trigonal Al3GaIn2N6 in No. 157; DFT-r2SCAN; lowest optical phonon at the zone centre (negative if imaginary): 143.8 cm⁻¹; mean electronic relative permittivity: 5.265; long-wavelength refractive index (mean over directions): 2.295
monoclinic Cs2HgPbS4 in No. 5; PET-OMat-S (machine-learned potential); energy of formation: -0.61 eV per atom
TiPtAl in P63/mmc, +2.4% uniaxial strain along [11-20], other dimensions held; DFT-r2SCAN; lowest optical phonon at the zone centre (negative if imaginary): 84.30 cm⁻¹
GaAl3As4 in Cm; DFT-HSE06; calculated smallest direct gap: 1.858 eV [observed: Ga0.25Al0.75As (alloy, F-43m): smallest direct gap 2.42 eV (300 K, Schottky barrier photoresponse)]
tetragonal AgCdPtZn in No. 99; DFT-PBEsol (remark: without LO-TO splitting); top optical phonon: 189 cm⁻¹
triclinic CuF6Sn in No. 2, uniaxially strained by -4.5% along [010]; DFT-HSE06; calculated band gap: 4.34 eV
Zr2TiS3H3Cl3 in Cm; optPBE-vdW; volume: 16.8 Å³ per atom
monoclinic CuNi in No. 12; DFT-HSE06; volume: 11.1 Å³ per atom
cubic Ag3NaSe4Zr in No. 215, (111) plane strained biaxially by +2%; DFT-r2SCAN; energy relative to the unstrained cell: 2.311 meV/atom; mean in-plane stress, positive in tension: 0.672 GPa
VSi2 in Fddd, -1.5% biaxial strain in the (100) plane; vdW-DF2; lowest optical phonon at the zone centre (negative if imaginary): 184.8 cm⁻¹
chalcopyrite CdGeAs2 in I-42d, +1.2% shear strain between [001] and [110]; DFT-r2SCAN (remark: doubtful: the gap is so narrow that the bands may be crossed or inverted); calculated smallest direct gap: 0.094 eV [observed: unstrained CdGeAs2 (I-42d): band gap 0.52 eV (298 K)]
trigonal CuF6LiSr in No. 149; DFT-PBEsol; volume: 13.1 Å³ per atom
tetragonal CoCu2Ni in No. 123; DFT-HSE06; volume: 12.1 Å³ per atom
tetragonal Ag2O5Se2Sr3Y2 in No. 139; TASK; mean electron mass: 0.47 electron masses
hexagonal Ga2Hf6Ni in No. 189; DFT-HSE06; lowest optical phonon at the zone centre (negative if imaginary): 91.81 cm⁻¹
tetragonal GaIr2Mn in No. 123; DFT-HSE06; volume: 14.0 Å³ per atom